Task: estimate the RPBE//rev-vdW-DF2 result for SiH₃CH₃* dissociating to SiH₂CH₃* + H* on Ni/Si-terminated NiSi(111) at 1.9 acac/nm² (1.54 nm² cell, acac: acetylacetonate).
Answer: reverse reaction barrier with respect to separately adsorbed products 1.26 eV and transition-state level on the energy profile, with the gas-phase reactant as zero 0.71 eV